DFT results

With HISS, we obtain for substitutional zirconium on the silicon site complexed with substitutional zirconium on the silicon site in low quartz (silica) (M<sub>tot</sub> = 0 μ_B at q = 0, M<sub>tot</sub> = 1 μ_B at q = -1, metastable state at q = 0) (remark: the same atoms are lower as another defect; the pair isn't bound at some charges; such values missed their lab check) an E<sub>abs</sub> for electron photoemission to the conduction band from q = -1 (vertical) of 3.30 eV and a vertical optical emission energy, defect to valence band, charge -1 before capture of 5.68 eV.